{"compound": "Ba2IrCu", "space_group": "Amm2", "method": "r2SCAN", "resistivity × MFP, worst axis [×10⁻¹⁶ Ω m²]": 153}
{"compound": "HfFeB3", "space_group": "Cmcm", "method": "r2SCAN", "resistivity × MFP, worst axis [×10⁻¹⁶ Ω m²]": 50.1}
{"compound": "Ni13Cu3", "space_group": "Amm2", "method": "r2SCAN", "resistivity × MFP, worst axis [×10⁻¹⁶ Ω m²]": 8.70, "transport spin polarization P_t [%]": 76}
{"compound": "SrCu3Sn2", "space_group": "C2/m", "method": "r2SCAN", "resistivity × MFP, worst axis [×10⁻¹⁶ Ω m²]": 43.9}